First-principles data

Hf3GeO8 (I-42m), Nb_{Hf} center, site 4d at 0 0.5 0.25 by r2SCAN with HSE06 band edges (remark: further charges may be stable) → transition level below conduction band (0/-1) 1.75 eV
SnS on PbBi2Te4 by HSE06 with a spin-orbit shift (remark: unreliable, as it has next to no gap) → calculated lower sheet's gap 0.449 eV, calculated upper sheet's gap 2.126 eV
Zr3CoCu2 (Cmmm) by r2SCAN + spin-orbit coupling → magnetic anisotropy constant 0.0071 MJ/m³, magnetic anisotropy energy 0.0045 meV per magnetic atom
amorphous 70.1SiO2-14.9Al2O3-11.7La2O3-3.2B2O3 (mol%) by r2SCAN+U with HSE06's shift (remark: a learned potential made the glass) → calculated Tauc gap 6.575 eV, refractive index at 633 nm 1.625
amorphous AlNbO4 on a 4H-SiC substrate by r2SCAN (remark: a learned potential made the glass) → insulator density 3.511 g/cm³, insulator's optical permittivity 3.348
scandium carbodiimide (R-3c), at 600 K by r2SCAN → frequency below which heat is carried (50%) 76 cm-1, frequency below which heat is carried (90%) 254 cm-1
SrMg2N2 (0001)/PbS (100) heterojunction by r2SCAN+rVV10 with HSE06 band edges (remark: this method missed its lab check) → conduction offset (film less substrate) 2.56 eV
CrRuIr2 (Pmm2) by r2SCAN + spin-orbit coupling → magnetic anisotropy constant 0.19 MJ/m³, magnetic anisotropy energy 0.066 meV per magnetic atom
Mn4Ta2O9 (Cc) by r2SCAN → Curie Weiss temperature -260 K
ZrS3 (Cmcm) by r2SCAN + spin-orbit coupling (remark: The undoped crystal's own electrons and holes change the coefficient by 10 μV/K or more up to 10¹⁸ per cm³ at 900 K, and the second set's often at heavier doping and lower temperature too. Those values hang on the gap, and on giving electrons and holes the same relaxation time. r2SCAN usually makes a gap too narrow. HSE06 gives these bands a gap of 1.82 eV) → undoped carriers of each sign (600 K) 7.4e+14 per cm³
ScNiRhAu (Pmmm) by r2SCAN + spin-orbit coupling → orbital moments (spins along b, Rh) 0.009 μB, orbital moments (spins along c, Ni) 0.032 μB, orbital moments (spins along c, Rh) 0.016 μB
La4AuAsS2 (P2/m) by r2SCAN+rVV10 → field gradient Vzz (Au) -13.1 ×10²¹ V/m², field gradient's asymmetry (Au) 0.33, quadrupole coupling size (Au) 173 MHz, highest NQR line (Au) 87.8 MHz